Simulation summary

formula	symmetry	system	functional	remark	result
OH-covered bixbyite-type In2O3(111) with 3.4 nm⁻² bridge-bonded OH, after one-for-one F-for-OH exchange of 3.4 OH nm⁻²	-	reaction OH(surface) + 1/2 F2(g) → F(surface) + 1/2 O2(g) + 1/2 H2(g), A = 1.78 nm² per surface cell	r²SCAN+rVV10	not checked against measurements	mean reaction energy (from zero up to this coverage) -0.63 eV
diamond cubic elemental silicon	Fd-3m	Al_Si–O_i pair, ground-state structure at each charge state q	HSE06 hybrid DFT	it may have changed its form	transition level above the valence band top at -2% biaxial strain in the (001) plane in the most favourable orientation (+1/-1) 0.367 eV; transition level above the valence band top at +2% biaxial strain in the (001) plane in the most favourable orientation (+1/-1) 0.101 eV; transition level above the valence band top at +1% strain under uniaxial stress along [110] in the most favourable orientation (+1/-1) 0.199 eV
wurtzite AlN	P63mc	Mn on Al's site, neutral, 4 unpaired electrons	r2SCAN meta-GGA	-	displacement of Mn from the lattice site 0.02 Å
wurtzite-type BeO with zinc substituted on 33.3% of the cation sites	-	0 GPa, Be32Zn16O48 quasirandom supercell, single configuration	r²SCAN+rVV10	-	mean Born effective charge of Be (perpendicular to c) 1.88 e; mean Born effective charge of Be (along c) 1.93 e; mean Born effective charge of Zn (perpendicular to c) 1.94 e; mean Born effective charge of Zn (along c) 2.05 e; mean Born effective charge of O (perpendicular to c) -1.90 e; mean Born effective charge of O (along c) -1.97 e
the gas-phase dissociative electron attachment e⁻ + As(O)H2 → AsH2 + O⁻	-	-	B2GP-PLYP-D3(BJ)//ωB97X-D3(BJ)	not checked against measurements	thermochemical threshold energy at 0 K 1.79 eV
SnF4(001)	-	ligand transfer F* + Al(CH3)3 → CH3* + AlF(CH3)2, which hands CH3 to a top Sn atom (originally bonded to 6 F), A = 1.65 nm² per surface cell	r²SCAN+rVV10	this method missed its lab check on barriers; a higher saddle may lie on the way; a lower path may exist	transition-state energy (relative to the separated reactants) -0.46 eV; reverse barrier (from the adsorbed products) 2.62 eV; overall barrier (largest rise from any state to a later one, desorption included) 1.09 eV
the gas-phase dissociative ionization e⁻ + MnF2 → MnF⁺ + F + 2 e⁻	-	-	CCSD(T)//ωB97X-D3(BJ)	not checked against measurements	thermochemical threshold energy at 0 K 13.65 eV
the reaction CH3OH* → CH2OH* + H* on Mo(321)	-	-	harmonic transition-state theory on RPBE//rev-vdW-DF2	-	log10 of the forward rate constant in s⁻¹ (200 °C) 4.9; log10 of the forward rate constant in s⁻¹ (300 °C) 6.1; log10 of the forward rate constant in s⁻¹ (400 °C) 7.0; log10 of the backward rate constant in s⁻¹ (300 °C, per site at unit coverages) 0.5; log10 of the reaction probability per collision from the gas (300 °C) -6.6
gaseous Mo(PF3)2	-	name: bis(trifluorophosphine)molybdenum	ωB97M-V//ωB97X-D3(BJ)	-	Mo 5s share of the extra electron's orbital in the relaxed anion 48 %; Mo 4d share of the extra electron's orbital in the relaxed anion 46 %; share of the extra electron's orbital in the relaxed anion that lies outside the free atoms' occupied shells 5 %; root-mean-square radius of the extra electron's orbital in the relaxed anion 1.9 Å
Al2O3 on Al0.25Ga0.75N(0001)	-	Ga atom (bonded to 2 N at 1.84 to 1.85 Å and 1 O at 1.92 Å; 1.9 Å from the defect's centre; 1.5 Å into the Al0.25Ga0.75N from the interface at the Ga face (0001) of Al0.25Ga0.75N) at an N vacancy (charge +3; 1.5 Å into the Al0.25Ga0.75N from the interface at the Ga face (0001) of Al0.25Ga0.75N) in a stack	r²SCAN ΔSCF on HSE06 geometries	atoms' shifts narrowly missed their lab check; one small model of the interface; the glass has partly ordered; includes a wider rearrangement of the stack; atoms move off their sites; not converged with the cell's size	core-level Ga 2p binding-energy shift (relative to the same atom without the defect) 1.87 eV
gas-phase dissociative ionization e⁻ + HfF4(NHMe2) → HfF4⁺ + HNMe2 + 2 e⁻	-	-	ωB97M-V//ωB97X-D3(BJ)	not checked against measurements	thermochemical threshold energy at 0 K 15.25 eV
interstitial O in a stack with an a-ZrO2 dielectric and Pt(111) top and bottom electrodes	-	1.1 Å from the outermost atomic plane of the electrode at interface 1, 9.9×10¹³ cm⁻²	HSE06 hybrid DFT	one site in one model; run without spin	number of Bader electrons that the electrode gains from the defect -0.98; Bader charge of the O atom -1.02 e
wurtzite ZnO	P63mc	As on O's site, in its lowest form at each charge	HSE06 hybrid DFT	not checked against measurements	lowest principal value of the elastic dipole (positive if it expands the crystal) (charge 0) 12.5 eV; middle principal value of the elastic dipole (positive if it expands the crystal) (charge 0) 15.9 eV; highest principal value of the elastic dipole (positive if it expands the crystal) (charge 0) 16.7 eV
a-In–Ga–Zn–O with cation ratio In:Ga:Zn = 5:1:3	-	In atom (bonded to 6 O; 2.57 Å from the defect) at interstitial H (charge +1; as a hydroxyl; nearest metals Zn at 2.3 Å, Zn at 2.6 Å, In at 2.6 Å, In at 2.6 Å and Ga at 2.8 Å)	HSE06 on r²SCAN geometries	such values missed their lab check, which had only other elements; a learned potential made the glass	quadrupole coupling C_Q of ¹¹⁵In -167 MHz
yttrium interstitial in hydrogenated silicon nitride glass (SiN:H), 20 at.% hydrogen	-	midgap Fermi level	HSE06 on r²SCAN geometries	not checked against measurements; the glass is a bond-switching model	most stable charge state 1 e
amorphous InGaZnO4	-	In atom (with a share of the trapped electrons; neighbours O at 2.06, 2.33, 2.33 and 2.45 Å; nearest metal Zn at 2.68 Å; 4.58 Å from the defect) at interstitial H (charge -1; as a hydroxyl; nearest metals Zn at 2.1 Å, Ga at 2.4 Å, In at 2.5 Å, Zn at 2.6 Å and Zn at 2.7 Å)	HSE06 ΔSCF on r²SCAN geometries	not checked against measurements; a learned potential made the glass; metals trap two of the electrons, and in HSE06 such forms are almost never as stable as charge +1; includes a lasting rearrangement of the glass; without the cell's charged background, about 0.2 eV higher per unit of positive charge	core-level In 3d binding-energy shift (relative to its element's mean in the defect-free film) -0.52 eV
W	Im-3m	in tension along [110], other stresses relaxed	r2SCAN meta-GGA	-	strain energy (at 15% tensile strain) 355.2 meV/atom; strain energy (at 17.5% tensile strain) 459.3 meV/atom; strain energy (at 20% tensile strain) 571.5 meV/atom
the reaction HCHO* → HCO* + H* on Al-terminated γ-TiAl(110)	-	-	RPBE//rev-vdW-DF2	-	activation barrier from the adsorbed reactant 0.91 eV; energy of the transition state relative to the gas-phase reactant -0.33 eV
alpha-aluminum(III) oxide	R-3c	point defect Sc_Al, neutral charge state	r2SCAN meta-GGA	-	displacement of Sc from the lattice site 0.11 Å
Mn substituting for Co at the coincidence interface of Si-terminated CoSi2(111) with β-Si3N4(0001)	-	one solute atom per 0.49 nm², matched at 4:1 surface cells, rotated by 0°, Si3N4 strained by -1.2% and -1.2%	r2SCAN meta-GGA	this method missed its lab check; an idealized interface, with no sites tried inside the Si3N4; the fracture surfaces are metastable	Rice-Wang change in the work of separation per solute atom (negative if embrittling) (solute on the CoSi2 fracture surface) 0.09 eV; change in the work of separation per area (solute on the CoSi2 fracture surface) 0.03 J/m²
a-In–Ga–Zn–O with cation ratio In:Ga:Zn = 1:3:2	-	In atom (bonded to 5 O; 3.80 Å from the defect) at an O vacancy holding one H (charge +1; as H on metal; the missing O was bonded to 2 In, 1 Ga and 1 Zn; nearest metals Ga at 1.7 Å, In at 2.1 Å, In at 2.6 Å, Zn at 2.6 Å and Ga at 3.7 Å)	HSE06 on r²SCAN geometries	such values missed their lab check, which had only other elements; a learned potential made the glass; the sign means little, as η is near 1	quadrupole coupling C_Q of ¹¹⁵In -273 MHz
zinc blende Zn0.67Mg0.33O with uncompensated vacancies on 2.08% of the O sites	-	stress-free, one quasi-random Zn32Mg16O47 cell	HSE06 on r²SCAN+rVV10 geometries	not checked against measurements	energy relative to the wurtzite phase 32.8 meV per formula unit
m-hafnium(IV) oxide	-	Y_Hf–V_O pair, charge 0, spin 1/2, on the O site with 3 Hf at a mean 2.08 Å, about C1 symmetry, nucleus: O with 3 Hf at 2.05 to 2.11 Å, 2.11 Å from the atom with the most spin	HSE06 hybrid DFT	-	principal ¹⁷O hyperfine value (smallest in size) -2.02 MHz; principal ¹⁷O hyperfine value (middle in size) -2.47 MHz; principal ¹⁷O hyperfine value (largest in size) -11.9 MHz; core-polarization part of the isotropic ¹⁷O hyperfine coupling 1.45 MHz
Ni6Si2B	P-62m	r2SCAN structure	HSE06 + Boltzmann transport with a constant mean free path	not checked against measurements	transverse orbital magnetoresistance Δρ/ρ (averaged over three axes, with field times mean free path at 100 T nm) 1.1 %; transverse orbital magnetoresistance Δρ/ρ (averaged over three axes, with field times mean free path at 1000 T nm) 36 %; longitudinal orbital magnetoresistance Δρ/ρ (averaged over three axes, with field times mean free path at 100 T nm) 0.45 %; longitudinal orbital magnetoresistance Δρ/ρ (averaged over three axes, with field times mean free path at 1000 T nm) 12 %
bilayer of PtSSe (S-Pt-Se from the bottom) on H-MoTe2 sliding from AbA BaC to AbA CbA stacking	-	stacking sequence read from the bottom up, capital letters denote anions, lattice-matched by strain	HSE06-D3(BJ) on r²SCAN+rVV10 geometries	not checked against measurements	change in the electrostatic potential step (vacuum above minus below) -81.7 mV; switchable 2D polarization (half the magnitude of the change in the vertical dipole per area) 0.362 pC/m
interfacial Zn in the Cu(111)/bcc-Ta(110) coincidence-lattice supercell	-	substituting on the most open Cu site, one solute atom per 0.78 nm², matched at 14:10 surface cells, rotated by 10.2°, Ta strained by 3.1% and -2.7%	r2SCAN meta-GGA	not checked against measurements; an idealized interface, with no sites tried inside the Ta	segregation energy from a substitutional site in bulk Cu (negative if bound) 0.01 eV
Ti(OH)3-NH2 + HCl reaction in water (Ti–N cleavage, cluster model of an oxidized Ti nitride surface)	-	3 additional explicit water molecules, 1 M preassociated etchant, incoming ligand binds to the metal first	ωB97M-V/C-PCM//B3LYP-D4	this method missed its lab check; the change with temperature is unreliable; a lower path may exist; the metal has fewer neighbors than in many solids, so may react far more easily than its film; the metal may hold too few waters; ωB97M-V's barriers on metals are below measured ones	log10 of the Eyring rate per bond in s⁻¹ (80 °C, 1 mol/L of preassociated etchant) -3.9
gas-phase ligand-exchange pathway from Cu(acac)2 + AlH3 to CuH(acac) + AlH2(acac)	-	acac: acetylacetonate	ωB97M-V//ωB97X-D3(BJ)	not checked against measurements	reaction enthalpy at 298 K -111.4 kJ/mol; Gibbs energy of reaction at 100 °C and 1 bar -123.9 kJ/mol; Gibbs energy of reaction at 200 °C and 1 bar -128.0 kJ/mol; Gibbs energy of reaction at 300 °C and 1 bar -132.1 kJ/mol; Gibbs energy of reaction at 400 °C and 1 bar -136.3 kJ/mol
V_O in amorphous In-Ga-O (In:Ga = 1:5 at. ratio)	-	independent structural model 1 with 180 atoms	HISS + transition-state theory with r²SCAN prefactors	a learned potential made the glass; not checked against measurements	log10 of the defect's diffusivity in cm²/s (at 100 °C, Fermi level at the conduction band minimum, with trapping at charge 0) -32.2; log10 of the defect's diffusivity in cm²/s (at 200 °C, Fermi level at the conduction band minimum, with trapping at charge 0) -25.6; log10 of the defect's diffusivity in cm²/s (at 300 °C, Fermi level at the conduction band minimum, with trapping at charge 0) -21.3; log10 of the defect's diffusivity in cm²/s (at 400 °C, Fermi level at the conduction band minimum, with trapping at charge 0) -18.3
amorphous In-Ga-Zn oxide (In:Ga:Zn = 2:2:1)	-	O atom (of a hydroxyl; neighbours Ga at 2.02 Å (which has 5 O), Zn at 2.07 Å (4 O), In at 2.48 Å (6 O); H at 0.979 Å; 0.98 Å from the defect) at interstitial H (charge +1; as a hydroxyl; nearest metals Ga at 2.5 Å, Zn at 2.6 Å, In at 2.8 Å, In at 2.8 Å and In at 3.0 Å)	r²SCAN with half a core hole	such values missed their lab check; a learned potential made the glass	shift of the onset of the O K-edge absorption (relative to the same atom without the defect) 2.28 eV; shift of the centroid of the O K-edge absorption (relative to the same atom without the defect) 1.16 eV
Sc + Nb system (two neutral atoms in free space)	-	energies in the center-of-mass system, collision at zero impact parameter, lowest state found	scalar-relativistic CCSD(T)	not checked against measurements	distance of closest approach (at 1 eV) 1.737 Å; distance of closest approach (at 3 eV) 1.647 Å; distance of closest approach (at 10 eV) 1.487 Å; distance of closest approach (at 30 eV) 1.291 Å; distance of closest approach (at 100 eV) 1.036 Å; distance of closest approach (at 300 eV) 0.807 Å
the gas-phase reaction GeCl4 + HF → GeFCl3 + HCl	-	-	transition-state theory on CCSD(T)//PBE0-D3(BJ)	not checked against measurements; the barrier from the reactants' complex may be much higher	log10 of the rate per molecule in s⁻¹ under 100 Pa of the co-reactant (200 °C) -10.9; log10 of the rate per molecule in s⁻¹ under 100 Pa of the co-reactant (300 °C) -8.4; log10 of the rate per molecule in s⁻¹ under 100 Pa of the co-reactant (400 °C) -6.7